BAs in P63/mmc, sheet, 2 layers by DFT-r2SCAN => ionization potential 5.19 eV
HfSSe, two-dimensional structure by DFT-r2SCAN (remark: doubtful) => ionization potential 6.17 eV
TiGeO4 in Cmmm, (100) face, 9.6 Å film by DFT-HSE06 => ionization potential 8.62 eV
BiZn in Pbca, (010) face, 8.1 Å film by DFT-PBE => ionization potential 4.31 eV
monoclinic sodium nickel dioxide, (100) face, 5.0 Å film by DFT-r2SCAN => ionization potential 6.41 eV
zircon-type BNbO4, (110) face, 4.4 Å film by DFT (LDA) => ionization potential 8.11 eV
ordered GaTe0.5Se0.25S0.25, two-dimensional structure by DFT (LDA) (remark: doubtful) => ionization potential 5.12 eV
ordered In0.5Ga0.5S in P-3m1, two-dimensional structure, 3 layers by PBE+D3(BJ) (remark: doubtful) => ionization potential 5.81 eV
ordered Hf0.25Zr0.75Se2 in P-3m1, two-dimensional structure, 3 layers by DFT (LDA) => ionization potential 5.70 eV
YTlS2 in R-3m, (11-20) face, 7.9 Å film by WC => ionization potential 4.80 eV
B1 sodium bromide, (110) face, 8.4 Å film by AM05 => ionization potential 5.81 eV
Sb2SeTe2 in R3m, two-dimensional structure, 2 layers by PBEsol+D3(BJ) (remark: doubtful) => ionization potential 4.55 eV